Calculated properties

| compound | symmetry | system | functional | remark | distance between Ba and its nearest neighbor O in the +2 charge state [Å] | displacement of Ba from the lattice site in charge state +2 [Å] | distance between Ba and its nearest neighbor O in the +1 charge state [Å] | displacement of Ba from the lattice site in charge state +1 [Å] | distance between Ba and its nearest neighbor O in the 0 charge state [Å] | displacement of Ba from the lattice site in charge state 0 [Å] |
|---|---|---|---|---|---|---|---|---|---|---|
| HfZrO4 | P-1 | Ba on Hf's site, an ordered alloy | DD-RSH-CAM | this charge state isn't settled | 2.37 | 0.80 | 2.38 | 0.57 | 2.37 | 0.62 |